Computed values

| Formula | Space group | System | measured | Functional | Remark | Result |
|---|---|---|---|---|---|---|
| BiMg2SrSb | P3m1, no. 156 | hole carriers | - | r2SCAN + SOC | The undoped crystal's own electrons and holes change the coefficient by 10 μV/K or more up to 10¹⁸ per cm³ at 900 K, and the second set's often at heavier doping and lower temperature too. Those values hang on the gap, and on giving electrons and holes the same relaxation time. r2SCAN usually makes a gap too narrow. HSE06 gives these bands a gap of 0.86 eV | (PF/τ)_max (300 K, abs(S) ≥ 100 μV/K) 3.9 ×10¹⁰ W/(m K² s) |
| Al4CON2 | I-42m | - | - | r²SCAN | - | average longitudinal optical (LO) phonon energy 100 meV |
| TlMo3Te3 | P63/m | holes | - | HSE06 + SOC | - | thermopower S with 1e+18 carriers/cm³ at room temperature 26 uV/K; thermopower S with 1e+19 carriers/cm³ at room temperature 28 uV/K; thermopower S with 1e+20 carriers/cm³ at room temperature 4 uV/K; thermopower S with 1e+21 carriers/cm³ at room temperature -14 uV/K |
| α-dysprosium(III) sulfide | - | - | Dy2S3 (γ, Th3P4-defect structure, I-43d): static permittivity 17.1 | r²SCAN | - | ε(0) 17 |
| WMoTe3Se | P3m1 | - | - | r2SCAN+rVV10 | - | phonon cut-off frequency ν_max 296 cm-1; arithmetic mean of the phonon frequencies 162 cm-1; Θ_D from the first moment of the phonon DOS 311 K; width of the largest phonon bandgap 0 cm-1; zero-point vibrational energy 30.2 meV/atom; specific isochoric heat capacity c_v at T = 298 K 0.190 J/(g K) |
| ScY3O6 | Ia-3, no. 206 | hole carriers | - | HSE06 + SOC | The holes are so heavy that they may hop rather than move in bands, which the calculation assumes | thermopower S with 1e+18 carriers/cm³ at room temperature 756 uV/K; thermopower S with 1e+19 carriers/cm³ at room temperature 557 uV/K; thermopower S with 1e+20 carriers/cm³ at room temperature 359 uV/K; thermopower S with 1e+21 carriers/cm³ at room temperature 164 uV/K |
| SnMgBa2S5 | Cmc21, no. 36 | - | - | r2SCAN+rVV10 | - | mean vibrational wavenumber of the Ba sublattice 91 cm-1; mean vibrational wavenumber of the Mg sublattice 217 cm-1; mean vibrational wavenumber of the Sn sublattice 140 cm-1; mean vibrational wavenumber of the S sublattice 212 cm-1 |
| Ba2ScRuO6 | Fm-3m | - | - | r²SCAN | without LO-TO splitting | maximum zone-center phonon frequency (no LO-TO splitting) 757 cm-1 |
| Pr2O2(CN2) | P-3m1 | - | - | r²SCAN | - | volume per atom 16 Å3/atom |
| Hg2Mg3Se5 | I-4m2, no. 119 | - | - | r²SCAN | signs depend on the cell's orientation | frequency-doubling coefficient d31 -39.6 pm/V |
| sodium disilicate | P21/c, no. 14 | - | - | r²SCAN | - | Fröhlich coupling constant α for electrons 2.44; conduction-band polaron binding energy 173 meV; electron polaron effective mass 0.81 m_0; average longitudinal optical (LO) phonon energy 69 meV |
| CaNi3C4O12 | R32, no. 155 | - | - | r2SCAN+U | - | mean vibrational wavenumber of the Ca sublattice 208 cm-1; mean vibrational wavenumber of the Ni sublattice 218 cm-1; mean vibrational wavenumber of the C sublattice 1018 cm-1; mean vibrational wavenumber of the O sublattice 537 cm-1 |